Sn substituting for Ga complexed with Ca substituting for Ga in beta-gallium(III) oxide (C2/m) (charge +1, spin 1/2, on the Ga site with 6 O at a mean 2.00 Å and the Ga site with 6 O at a mean 2.00 Å, about C1 symmetry, nucleus: Ga with 6 O at 1.93 to 2.06 Å, 2.06 Å from the atom with the most spin) was studied in DD-PBE0 on HSE06 geometries (remark: the isotropic part lacks core polarization), where its isotropic ⁶⁹Ga hyperfine coupling a equals -44.7 MHz and its axial ⁶⁹Ga hyperfine coupling b (A∥ = a + 2b) equals -0.56 MHz.
Fe on Ga's site next to P on N's site in wurtzite GaN (P63mc) (charge -1, spin 2, about Cs symmetry, nucleus: Ga with 3 N at 1.95 Å and 1 P at 2.20 Å, 3.75 Å from the atom with the most spin) was studied in HSE06 (remark: the isotropic part lacks core polarization), where its isotropic ⁶⁹Ga hyperfine coupling a equals -7.59 MHz and its axial ⁶⁹Ga hyperfine coupling b (A∥ = a + 2b) equals 0.23 MHz.
Within DD-PBE0 on HSE06 geometries, N substituting for O complexed with Ga substituting for Zr in m-zirconium dioxide (charge -1, spin 1/2, on the O site with 3 Zr at a mean 2.09 Å, about C1 symmetry, nucleus: Ga with 5 O at 1.93 to 2.16 Å and 1 N at 1.98 Å, part of the defect, 1.98 Å from the atom with the most spin) (remark: this charge is never the stable one; the isotropic part lacks core polarization) is found to have an isotropic ⁶⁹Ga hyperfine coupling a of -150 MHz and an axial ⁶⁹Ga hyperfine coupling b (A∥ = a + 2b) of 1.81 MHz.
Te on P's site next to a vacancy of Ga in zinc-blende GaP (F-43m) (charge +1, spin 3/2, about C3v symmetry, nucleus: Ga with 4 P at 2.35 to 2.37 Å, 2.36 Å from the atom with the most spin, mean of 3 alike) was studied in HSE06 (remark: the ground state is unsure; the isotropic part lacks core polarization), where its isotropic ⁶⁹Ga hyperfine coupling a equals -14.8 MHz and its axial ⁶⁹Ga hyperfine coupling b (A∥ = a + 2b) equals 1.54 MHz.
Interstitial H complexed with O substituting for As in zinc-blende gallium arsenide (charge +1, spin 1/2, about Cs symmetry, nucleus: Ga with 4 As at 2.45 to 2.46 Å, 3.95 Å from the atom with the most spin) was studied in DD-PBE0 on HSE06 geometries (remark: this charge is never the stable one; the isotropic part lacks core polarization), where its isotropic ⁶⁹Ga hyperfine coupling a equals 87.5 MHz and its axial ⁶⁹Ga hyperfine coupling b (A∥ = a + 2b) equals 5.40 MHz.